Computed values

| formula | system | theory | remark | fractional surface coverage by the molecules' van der Waals spheres | largest gap diameter [angstrom] | mean height of the topmost atoms of the molecules above the surface [angstrom] |
|---|---|---|---|---|---|---|
| clean Cu(111) | inhibitor layer of acetylacetone (enol) (bound by Hacac → C5H7O2* + ½ H2), 1.48 nm² cell, 0.7 molecules per nm² | r²SCAN+rVV10 | - | 0.21 | 9.5 | 4.6 |
| amorphous Si₃N₄ film surface with NH₂ and NH site densities of 4.3 and 4.3 nm⁻², respectively | inhibitor layer of phenol (bound by phenol → C6H5O* + H*, opening a bond of the surface), 1.16 nm² cell, 0.9 molecules per nm² | r²SCAN+rVV10 | one patch of a glass that a learned potential made; sensitive to the site; the slab has a lower form | 0.23 | 8.1 | 5.4 |
| amorphous HfO₂ film surface with an areal OH density of 6.7/nm² | inhibitor layer of benzotriazole (bound by benzotriazole + OH* → C6H4N3* + H2O), 1.19 nm² cell, 0.8 molecules per nm² | r²SCAN+rVV10 | one patch of a glass that a learned potential made | 0.21 | 7.9 | 4.4 |
| bare Ru(0001) | inhibitor layer of butanoic acid (bound by nPrCOOH → C4H7O2* + ½ H2), 1.57 nm² cell, 0.6 molecules per nm² | r²SCAN+rVV10 | - | 0.17 | 9.6 | 5.5 |
| clean W(110) | inhibitor layer of (dimethylamino)trimethylsilane (bound by SiMe3(NMe2) → SiC5H14N* + ½ H2), 1.48 nm² cell, 0.7 molecules per nm² | r²SCAN+rVV10 | - | 0.29 | 7.6 | 5.4 |
| amorphous SiO₂ film surface with an areal OH density of 4.1/nm² | inhibitor layer of butanethiol (bound by BuSH + OH* → C4H9S* + H2O), 1.45 nm² cell, 0.7 molecules per nm² | r²SCAN+rVV10 | one patch of a glass that a learned potential made; the slab has a lower form; this layer may not form | 0.24 | 9.1 | 1.8 |
| clean Mo(110) | inhibitor layer of p-toluidine (bound by toluidine → C7H8N* + ½ H2), 1.54 nm² cell, 0.7 molecules per nm² | r²SCAN+rVV10 | - | 0.30 | 7.6 | 2.8 |
| hydroxylated monoclinic ZrO2(-111), with 4.5 bridging OH per nm² | inhibitor layer of ethanol (bound by EtOH + OH* → C2H5O* + H2O), 1.33 nm² cell, 0.8 molecules per nm² | r²SCAN+rVV10 | - | 0.13 | 9.6 | 2.8 |